CdTe (cadmium telluride), complex of a F atom occupying a Te lattice site and a Cd monovacancy, charge -1, Cs symmetry, local vibrational mode: the highest of 2, an asymmetric Cd-F-Cd stretch | DFT-r2SCAN | harm. freq.: 347 1/cm | harmonic mode frequency ω (64-site supercell, Brillouin zone sampled at one point): 348 1/cm
2H-WS2 (P63/mmc), Mo on W's site next to interstitial H, 2H polytype, at the measured lattice, charge +1, Cs symmetry, local vibrational mode: the 2nd highest of 5 | DFT-PBEsol | harm. freq.: 1578 1/cm
molybdenite (molybdenum disulfide) (P6$_3$/mmc), complex of a F atom occupying a S lattice site and a N atom occupying a S lattice site, 2H polytype, at the measured lattice, charge 0, C3v symmetry, local vibrational mode: the 3rd highest of 3, mostly of atoms other than the defect's N and F, in a phonon gap | DFT-HSE06 (remark: its lab check passed, but had no case like this) | harm. freq.: 260 1/cm
bare Ir(111), band of the symmetric N-H stretch of NH2 bonded to two Ir (2 modes per cell) at the reacting site after the step N2H4 → NH2* + NH2* (N2H4 dissociates at its N-N bond), 1.0 nm² cell | r2SCAN+rVV10 (remark: such values missed their lab check in r2SCAN+rVV10; the product may have lower forms) | intensity-weighted mean harmonic frequency: 3405 1/cm | band position with Morse anharmonic correction: 3236 1/cm | ω$_{harm}$ (D in place of H): 2458 1/cm
α-cristobalite SiO$_2$(101) with a single-silanol density of 4.9 nm⁻², gain peak (mostly the O-H stretch of hydrogen-bonded OH bonded to Si; the 3rd highest in wavenumber of 3 such) in the infrared difference spectrum (after less before, reacting groups only, field normal to the surface, 20 cm-1 line width) of the step O-H* + Si(nPr)(OMe)3 → O-Si(OMe)3* + C3H8, computational cell 1.6 nm² in area | r2SCAN+rVV10 (remark: such values missed their lab check in r2SCAN+rVV10; the product may have lower forms) | harm. freq.: 3337 1/cm
β-Si$_3$N$_4$(0001) covered with NH$_2$ (6.0 nm⁻²) and NH (6.0 nm⁻²), band of the symmetric Mo-F stretch of F bonded to Mo (mixed with the motion of the slab's own bonds; one mode per cell) at the reacting site after the step N-H* + MoF6 → N-MoF5* + HF, computational cell 1.5 nm² in area | rev-vdW-DF2 (remark: such values missed their lab check in r2SCAN+rVV10; other bonds also changed, which the equation doesn't show; the product may have lower forms; less sure, as it couples to atoms that were held) | harm. freq.: 627 1/cm
zinc-blende InP (F-43m), Cd on In's site next to Si on In's site, charge 0, Cs symmetry, local vibrational mode: the 2nd highest of 8 found about its light atoms | DFT-r2SCAN (remark: further local modes may be missing) | harm. freq.: 408 1/cm | harmonic mode frequency ω (64-site supercell, Brillouin zone sampled at one point): 409 1/cm | harmonic frequency with the defect's ²⁸Si replaced by ³⁰Si: 400 1/cm
amorphous HfO$_2$ slab bearing 6.7 OH per square nanometer of surface, band of the O-H stretch of OH bonded to Hf (one mode per cell) at the reacting site before the step O-H* + HfCl4 → O-HfCl3* + HCl, computational cell 1.2 nm² in area | DFT-PBEsol (remark: such values missed their lab check in r2SCAN+rVV10; one small patch, and a learned potential made the glass) | harm. freq.: 3747 1/cm
HfZrO$_4$ (HZO) (Pc), complex of a C atom occupying an O lattice site and a Si atom occupying a Hf lattice site, polar orthorhombic phase, Hf and Zr in alternate (001) planes, charge +2, at a 4-fold site of O, C1 symmetry, local vibrational mode: the 2nd highest of 3, mainly a stretch of O-Si | PBEsol at r2SCAN's lattice (remark: its lab check passed, but had no case like this; may lie within the host's longitudinal optical band) | harm. freq.: 797 1/cm
otherwise H-terminated Si(110), band of the Si-H stretch of SiH bonded to three Si (2 modes per cell) beside the reacting site before the step AsH3(g) → AsH2* + H* (at two bonded surface atoms (bare Ge and bare Ge)), computational cell 1.3 nm² in area | rev-vdW-DF2 | intensity-weighted mean harmonic frequency: 2064 1/cm
zinc-blende silicon carbide, complex of a H interstitial and a H interstitial, 3C polytype, charge 0, Cs symmetry, local vibrational mode: the 2nd highest of 5, mainly a stretch of Si-H | RPBE at r2SCAN's lattice | harm. freq.: 2178 1/cm
bare Al(111), band of the bend of CH bonded to Al and two C (mixed with the bend of CH bonded to two C; one mode per cell) at the reacting site after the step RuCp2 → Ru(C5H5)* + C5H5*, 1.1 nm² cell | rev-vdW-DF2 (remark: such values missed their lab check in r2SCAN+rVV10; the product may have lower forms) | harm. freq.: 710 1/cm
bare Mo(110), band of the twist of CH2 bonded to C and three Mo (mixed with the rock of CH3 bonded to C; antisymmetric deformation of CH3 bonded to C; one mode per cell) at the reacting site before the step Et* + H* → C2H6 (earlier: C2H6 dissociates at a bond to H), 1.1 nm² cell | r2SCAN+rVV10 (remark: such values missed their lab check in r2SCAN+rVV10) | harm. freq.: 1164 1/cm | ω$_{harm}$ (D in place of H): 897 1/cm
hydroxylated α-Al$_2$O$_3$(0001) slab bearing 15.3 bridging OH per square nanometer of surface, band of the antisymmetric Si-O stretch of O bonded to C and Si (one mode per cell) at the reacting site after the step O-H* + SiPh(OMe)3 → O-SiPh(OMe)2* + MeOH, computational cell 1.4 nm² in area | r2SCAN+rVV10 (remark: such values missed their lab check in r2SCAN+rVV10; the product may have lower forms) | harm. freq.: 784 1/cm
ZnSe (zinc selenide), complex of an Al atom occupying a Zn lattice site and a H interstitial, charge 0, C3v symmetry, local vibrational mode: the 2nd highest of 3, a bend or wag of H across its bond to Al, 2-fold degenerate | RPBE at r2SCAN's lattice | harmonic mode frequency ω (64-site supercell, Brillouin zone sampled at one point): 786 1/cm
cuprite (cuprous oxide), complex of a N atom occupying an O lattice site and an O monovacancy, charge -1, Cs but nearly C3v symmetry, local vibrational mode: the highest of 3 | HSE06 at r2SCAN's lattice (remark: its lab check passed, but had no case like this; the structure may be metastable in r2SCAN) | harm. freq.: 710 1/cm
cubic yttrium oxide, complex of a Ca atom occupying an Y lattice site and a Si atom occupying an Y lattice site, charge 0, C1 symmetry, local vibrational mode: the 3rd highest of 4, mainly a stretch of O-Si | HSE06 at r2SCAN's lattice (remark: its lab check passed, but had no case like this) | harm. freq.: 764 1/cm
amorphous InGaZnO$_4$ slab bearing 6.9 OH per square nanometer of surface, band of the O-H stretch of OH bonded to Ga and In (one mode per cell) at the reacting site after the step O-HfCl3* + H2O → O-HfCl2(OH)* + HCl (earlier: HfCl4 binds at O-H and loses Cl as HCl), computational cell 1.2 nm² in area | r2SCAN+rVV10 (remark: such values missed their lab check in r2SCAN+rVV10; one small patch, and a learned potential made the glass; other bonds also changed, which the equation doesn't show; the product may have lower forms) | harm. freq.: 3736 1/cm | band position with Morse anharmonic correction: 3547 1/cm | ω$_{harm}$ (D in place of H): 2720 1/cm
clean Ru(0001), band of the rock of NH2 bonded to two Ru (one mode per cell) at the reacting site before the step NH2* → NH* + H* (earlier: NH2 is adsorbed alone), computational cell 1.0 nm² in area | r2SCAN+rVV10 (remark: such values missed their lab check in r2SCAN+rVV10) | harm. freq.: 645 1/cm | ω$_{harm}$ (D in place of H): 479 1/cm
sphalerite-type ZnS(110) with a 2:1 mix of molecular and dissociated (SH + H) H$_2$S, totaling one molecule per surface Zn, band of the Hf-Cl stretch of Cl bonded to Hf (mixed with the Zn-S stretch of SH bonded to Hf and Zn; one mode per cell) at the reacting site after the step S-H* + HfCl4 → S-HfCl3* + HCl, computational cell 1.2 nm² in area | r2SCAN+rVV10 (remark: the product may have lower forms) | harm. freq.: 314 1/cm | ω$_{harm}$ (D in place of H): 312 1/cm
fluorinated wurtzite ZnO(10-10), with 11.9 F per nm², band of the antisymmetric Zn-O stretch of O bonded to four Zn (8 modes per cell), 1.3 nm² cell | rev-vdW-DF2 (remark: such values missed their lab check in r2SCAN+rVV10) | intensity-weighted mean harmonic frequency: 498 1/cm
β-gallium oxide (C2/m), complex of a C atom occupying an O lattice site and a Zn atom occupying a Ga lattice site, charge 0, at a 3-fold site of O and a 4-fold site of Ga, C1 symmetry, local vibrational mode: the only one, mainly a stretch of O-C | PBEsol at r2SCAN's lattice (remark: its lab check passed, but had no case like this; may lie within the host's longitudinal optical band) | harm. freq.: 862 1/cm
GaAs (gallium arsenide), complex of a Be atom occupying a Ga lattice site and a Li interstitial, charge 0, C3v symmetry, local vibrational mode: the 4th highest of 4 | DFT-r2SCAN (remark: may depend on the cell's size and k-points) | harm. freq.: 325 1/cm | harmonic frequency with ⁶Li replacing ⁷Li at the defect's Li site: 344 1/cm
wurtzite GaN (P63mc), Al on Ga's site next to interstitial N, charge +1, Cs symmetry, local vibrational mode: the 2nd highest of 6, mainly a stretch of N-Al | RPBE at r2SCAN's lattice (remark: may lie within the host's longitudinal optical band) | harm. freq.: 764 1/cm